DFT results

compound	symmetry	system	method	remark	result
Ba4Ru3O10	Cmce	N substituting for O (site 1 of 4), 1 in 20	r2SCAN+D3(BJ)	doubtful: it includes the strain energy of another functional's geometry	energy of substitution 2.5 eV
Ga2B3P5	Imm2	-	r²SCAN	-	a 3.437 Å; length of lattice vector b 17.56 Å; c-axis length 4.876 Å
chalcopyrite InAgS₂	I4̄2d	arsenic on the indium site, substitution level 1/10	r2SCAN+rVV10	-	energy of substitution 2.6 eV
PdMg₃	P6₃/mmc	(112̄0) face, 6.9-Å-thick slab	r²SCAN	-	work function 3.9 eV
PdYBC	P4/nmm	-	PET-MAD-S 1.6 (machine-learned potential)	-	elastic stiffness c44 70.14 GPa; polycrystalline Poisson's ratio ν (Hill average) 0.266; longitudinal sound speed in the polycrystalline material 6.207 km s⁻¹; transverse acoustic velocity vT in polycrystalline form 3.506 km s⁻¹; θD^el 486.6 K
ZrTi3Ge2	I4mm	neutral N interstitial, 30-atom cell, from the pure elements	WC	doubtful: it includes the strain energy of another functional's geometry	formation energy E_f -1.6 eV
SnNa₄Se₄	P4̄2₁c	(001) face, 10.9-Å-thick slab	WC	-	IP 5.7 eV
Ga4SiO8	C2/m	(001) surface, 15.1 Å film	HSEsol	-	calculated minimum direct energy gap 2.852 eV
AlNi₂V	P4/mmm	(110) face, 3.7-Å-thick slab	PBEsol+SOC	-	work function 4.5 eV
Sc3Pd12Sb	P4/mmm	-	r²SCAN	-	a 3.988 Å; c-axis length 15.90 Å
ordered HgSe₀.₅Te₀.₅	Pmn2₁	(100) face, 4.5-Å-thick slab	r²SCAN	-	E_surf 0.1 J m⁻²
SnLa₃Sb₂	Immm	(010) face, 9.7-Å-thick slab	AM05	-	E_surf 0.6 J m⁻²